First-principles data

crystal; space group; case; method; remark; result
Sc₆PtTe₂; P31m, No. 157; neutral Scᵢ defect, 27-atom cell; BEEF-vdW; -; electronic DOS in a window of about ±0.4 eV centered on the Fermi energy 1.024 states/eV per atom
Sc₈Hf₂Zr; P-1, No. 2; -; HSE06 hybrid DFT; -; electronic DOS in a window of about ±0.4 eV centered on the Fermi energy 1.116 states/eV per atom
1T-vanadium(IV) selenide; -; -; rVV10+SOC; -; "electronic DOS in a window of about ±0.4 eV centered on the Fermi energy 0.721 states/eV per atom; largest single-site spin moment (m_max) 0.832 μ_B; magnitude of the largest atomic orbital magnetic moment 0.013 μ_B"
(11-20) TiNbCAs surface; P-6m2, No. 187; 6.5 Å film; r2SCAN meta-GGA; doubtful: it includes the strain energy of another functional's geometry; γ_surf 2.3 J m-2
Y3Pt2Ni; P4/mmm; -; DFT (PBEsol); -; "elastic stiffness constant C33 173.8 GPa; elastic stiffness constant C44 39.46 GPa; polycrystalline Poisson's ratio ν (Hill average) 0.335"
BaPd2Al9; P6/mmm; Pt substituting for Pd, 1 in 4; DFT (PBEsol); -; ΔE_sub -0.6 eV
(11-20) ScRu₂CoGa₄ surface; R-3m, No. 166; 4.2 Å film; r2SCAN meta-GGA; -; total magnetic moment per atom 0.2 μB per atom
(100) TiVO₄ surface; Pmma, No. 51; 3.8 Å film; r2SCAN meta-GGA; -; calculated VBM–CBM gap 0.0 eV